Calculations on an O atom (neighbours Ga at 1.84 Å (which has 4 O), Ga at 1.89 Å (4 O), In at 2.31 Å (4 O); 3.07 Å from the defect) at an O vacancy (charge +1; the missing O was bonded to 2 In, 1 Ga and 1 Zn; nearest metals Ga at 1.9 Å, Zn at 2.4 Å, In at 2.7 Å, In at 2.8 Å and Zn at 3.4 Å) in low-density amorphous InGaZnO<sub>4</sub> (4.75 g/cm³) with LAK on r²SCAN geometries (remark: not checked against measurements; a learned potential made the glass; this form is never the stable one in HSE06) yield a ¹⁷O isotropic hyperfine coupling constant of -68.5 MHz, a ¹⁷O hyperfine principal value (smallest in magnitude) of -54.3 MHz, an intermediate-magnitude principal value of the ¹⁷O hyperfine tensor of -54.5 MHz and a largest-magnitude principal component of the oxygen-17 hyperfine interaction of -96.6 MHz.